Computed values

InGa3Al2P6 [Pm]
functional: GFN1-xTB (tight binding)
remark: without LO-TO splitting
highest optical phonon frequency at Γ: 392 cm^-1

InGaAsBi [Pmm2]
functional: DFT-LDA
remark: doubtful
DOS within ~0.2 eV of E_F: 0.061 states/eV per atom